According to transition-state theory on rev-vdW-DF2//r2SCAN+rVV10, the reaction O-AlMe(OiPr)* + H2O2 → O-Al(OMe)(OiPr)* + H2O (oxidant's insertion; following O-H* + AlMe2(OiPr) → O-AlMe(OiPr)* + CH4; the grafted Al is bonded to one O and one OH of the surface) on α-cristobalite SiO2(101) with 4.9 single silanols per nm² (1.63 nm² cell) (remark: not checked against measurements) has a log10 of the reaction rate per free site (s⁻¹) from the gas phase at 1 Torr and 100 °C of -2.6, a log10 of the reaction rate per free site (s⁻¹) from the gas phase at 1 Torr and 200 °C of -1.5, a log10 of the reaction rate per free site (s⁻¹) from the gas phase at 1 Torr and 300 °C of -0.7, a log10 of the reaction rate per free site (s⁻¹) from the gas phase at 1 Torr and 400 °C of -0.1, a log_10 k(100 °C) for barrier crossing by the adsorbed reactant (k in s⁻¹) of -1.2 and a log_10 k(200 °C) for barrier crossing by the adsorbed reactant (k in s⁻¹) of 2.1.